Simulation summary

1. amorphous SiO2 with 4.1 OH/nm², band of the symmetric C-H stretch of CH3 bonded to N (2 modes per cell) at the reacting site after the step O-H* + O-Hf(NEtMe)3* → (O)2Hf(NEtMe)2* + HNEtMe (earlier: Hf(NEtMe)4 binds at O-H and loses NEtMe as HNEtMe), supercell cross-section 1.5 nm²: DFT-PBEsol (remark: not checked against measurements; one small patch, and a learned potential made the glass; the product may have lower forms; rough, from few k-points) sum of the two in-plane components of the infrared intensity per cell 82 km/mol
2. unpassivated Si(100) reconstructed into asymmetric dimers with p(2×2) periodicity, band of the Mo-Cl stretch of Cl bonded to Mo (mixed with the motion of the slab's own bonds; one mode per cell) at the reacting site after the step MoO2Cl2 → MoO2Cl* + Cl*, supercell cross-section 1.2 nm²: rev-vdW-DF2 (remark: not checked against measurements; the product may have lower forms; less sure, as it couples to atoms that were held) IR band intensity per simulation cell (electric field along the surface normal) 0.6 km/mol